{"formula": "monoclinic zirconium oxide", "case": "Tc substituting for Zr, charge -3, spin 1, about C1 symmetry, nucleus: Zr with 7 O at 2.13 to 2.30 Å and 1 Tc at 2.71 Å, 2.71 Å from the atom with the most spin", "xc": "r²SCAN on HSE06 geometries", "remark": "hardly checked against measurements for such a metal; this charge is never the stable one; the ground state is unsure; the isotropic part is numerically unsure by about 3 MHz; the isotropic part lacks core polarization; in a test radical the isotropic part was over 25% off the all-electron value", "isotropic ⁹¹Zr HFCC [MHz]": -0.42}